DFT results

Cu (space group Fm-3m), atomic phosphorus adsorbed on the (111) surface, bulk-terminated (557) vicinal, 12.4 Å terraces, A step (square-microfacet close-packed step), step-bound P, P spacing 7.6 Å along the step, 2 foot + 2 edge + 1 terrace Cu neighbours by DFT (PBEsol) => z − z(unrelaxed step edge) -0.28 Å, in-plane offset Δx from the unrelaxed step edge in the step-down direction 1.89 Å, shortest P-Cu interatomic distance 2.28 Å
Ru (space group P63/mmc), solute Co on the (0001) surface, unreconstructed, with the A step (close-packed, with a square microfacet), on the vicinal (01-19) surface with terraces 10.5 Å wide on average, between A and B steps in turn, one Co per 8.1 Å of step, with Co attached to the step as an adatom by DFT (PBEsol) => z − z(unrelaxed step edge) -0.26 Å, in-plane offset Δx from the unrelaxed step edge in the step-down direction 2.11 Å, shortest Co-Ru interatomic distance 2.37 Å